DFT results

crystal; symmetry; case; functional; remark; result
rhombohedral Pb2ZrTiO6; R3m; substitutional Sb on the Pb site, Wyckoff 3a site, 9-fold coordinated by O, mean neighbour distance 2.77 Å; r2SCAN; -; "QTAIM charge of the Sb atom with the defect in the +3 charge state 2.85 e; QTAIM charge of the Sb atom with the defect in the +1 charge state 1.95 e"
B-Nb2O5; -; substitutional Sb on the Nb site; r2SCAN; -; QTAIM charge of the Sb atom with the defect in the 0 charge state 3.16 e
β-Si3N4; -; substitutional Sb on the Si site; r2SCAN; -; "QTAIM charge of the Sb atom with the defect in the +1 charge state 2.61 e; QTAIM charge of the Sb atom with the defect in the -1 charge state 1.67 e; QTAIM charge of the Sb atom with the defect in the -2 charge state 1.12 e; QTAIM charge of the Sb atom with the defect in the -3 charge state 0.60 e"
Sb_Sn substitutional impurity in free-standing monolayer SnSe with a puckered honeycomb lattice; -; -; HSE06; such sites, shapes and spins missed their lab check; QB(Sb) at q = -2 0.12 e
tetragonal HfSiO4; I41/amd; substitutional Sb on the Hf site; r2SCAN; -; "QTAIM charge of the Sb atom with the defect in the +1 charge state 3.14 e; QTAIM charge of the Sb atom with the defect in the -1 charge state 2.17 e"
monoclinic ordered Sc0.125Al0.875N; Cm; substitutional Sb on the Sc site, chemically ordered alloy; r2SCAN; this charge state isn't settled; QTAIM charge of the Sb atom with the defect in the -2 charge state 0.36 e
wurtzite InN; -; substitutional Sb on the In site; r2SCAN; -; QTAIM charge of the Sb atom with the defect in the +2 charge state 2.30 e
monoclinic ZrO2; P21/c; substitutional Sb on the Zr site; r2SCAN; -; "QTAIM charge of the Sb atom with the defect in the +1 charge state 3.06 e; QTAIM charge of the Sb atom with the defect in the -1 charge state 2.08 e"
cubic ZnTe; -; substitutional Sb on the Te site; r2SCAN+rVV10; -; QTAIM charge of the Sb atom with the defect in the -1 charge state -0.49 e
rhombohedral ZnInGaO4; R3m; substitutional Sb on the Ga site; r2SCAN; this charge state isn't settled; "QTAIM charge of the Sb atom with the defect in the +2 charge state 2.99 e; QTAIM charge of the Sb atom with the defect in the 0 charge state 2.16 e"
sinoite (Si2ON2); -; substitutional Sb on the Si site; r2SCAN; -; "QTAIM charge of the Sb atom with the defect in the +1 charge state 2.72 e; QTAIM charge of the Sb atom with the defect in the -1 charge state 1.82 e; QTAIM charge of the Sb atom with the defect in the -3 charge state 1.13 e; QTAIM charge of the Sb atom with the defect in the -4 charge state 0.65 e"
tetragonal BaTiO3; P4mm; substitutional Sb on the Ba site; r2SCAN; the perfect host is probably unstable at 0 K; "QTAIM charge of the Sb atom with the defect in the +3 charge state 2.82 e; QTAIM charge of the Sb atom with the defect in the +1 charge state 1.97 e"
In4AsP3; P-43m; Sb on P's site, an ordered alloy; r2SCAN+rVV10; -; QTAIM charge of the Sb atom with the defect in the 0 charge state -0.57 e
greenockite (CdS); -; substitutional Sb on the S site; r2SCAN+rVV10; this charge state isn't settled; QTAIM charge of the Sb atom with the defect in the +1 charge state -0.18 e
zinc-blende BP; F-43m; Sb on P's site; r2SCAN; -; QTAIM charge of the Sb atom with the defect in the 0 charge state 0.55 e